IrScSb (111) (space group F-43m, #216) (slab: large) was studied in r2SCAN, where its adsorption energy E_ads of C at the r2SCAN level equals 2.83 eV, its adsorption energy E_ads of O at the r2SCAN level equals -1.41 eV and its r²SCAN adsorption energy difference ΔE_C* − ΔE_O* equals 4.238 eV.

BeMgGe2As4 (space group I-4, #82) was studied in r2SCAN, where its shear modulus G equals 39 GPa and its tensile modulus equals 99 GPa.

TaCu2CsSe4 (space group Ama2, #40) was studied in r2SCAN+rVV10, where its computed band gap equals 2.01 eV.

ZnErCsSe3 (010) (space group Cmcm, #63) was studied in r2SCAN, where its surface energy γ equals 0.24 J m-2.

In the lab, BaFe12O19 (P63/mmc) shows a density of 5.29 g/cm³ (M-type hexaferrite, ceramic, X-ray density, XRD Rietveld refinement). M-type hexaferrite barium ferrite was studied in r2SCAN+U, where its calculated density equals 5.26 g/cc and its energy relative to competing phases equals 0 meV/atom.

Tm2O2S (space group P-3m1) was studied in r2SCAN, where its E_form equals -3.61 eV per atom.

Hg2OF2 (space group C2/m, #12) was studied in HSE06, where its magnetic moment per atom equals 0.00 Bohr magnetons per atom.

α-PbO2-type germanium oxide (021) (space group Pbcn, #60) was studied in r2SCAN, where its ionization energy equals 8.43 eV.

thallium hexafluorogermanate (space group Fm-3m, #225) was studied in derived from HSE06, and from the study of self-trapping (r2SCAN, with the carrier's self-interaction removed), with any spin-orbit correction, where its computed E_g (incl. any SOC shift) − STH level depth equals 2.26 eV.

schmitterite (uranyl tellurite) (space group Pbcm, #57) was studied in an optimally tuned hybrid (PBE-based, with a spin-orbit correction), where its computed energy difference ΔE_g between the smallest direct and fundamental band gaps using the optimally tuned (OT) hybrid equals 0.02 eV.

The (310) surface of AgCdInSe3 (space group C2221) was studied in r2SCAN+rVV10, where its surface energy γ equals 0.47 J m-2.

Within r2SCAN, Cu3CsO2 (0001) (space group P-3m1, #164) (remark: may be polar) is found to have a surface energy γ of 0.65 J m-2.